First-principles data

| Formula | Space group | Functional | Remark | ΔH$_{f}$ [eV per atom] |
|---|---|---|---|---|
| USbS | I4/mmm, no. 139 | r2SCAN | doubtful: it includes the strain energy of another functional's geometry | -1.15 |